Task: estimate the rev-vdW-DF2 result for a single Sc-for-Al substitution 2.2 Å under the mixed Al–Rh termination of RhAl(110) (remark: this method missed its lab check on pure metals).
Answer: substitution energy of Sc for Al relative to bulk Sc and bulk Al 0.09 eV and solute segregation energy (zero at the corresponding site 4.3 Å deep, negative where this site is more stable) 0.00 eV

Q: What does PBEsol ΔSCF on r2SCAN+rVV10 geometries give for a Si atom (in H8NSi3; bonded to 3 H and N, and to Cu of the surface) of reacted trisilylamine (split into H8NSi3 (on Cu and O) and H (on Cu)) on clean Cu2O(111) slab (adsorbate coverage of 0.81 per nm²) (remark: its lab check passed, but had no case like this; another termination may be more stable; the surface is metastable, as it has a lower form; other products may be lower)?
A: The Si 2p3/2 BE (vs. E_vac of the adsorbate-free surface, one-point calibration to experiment) is 106.55 eV.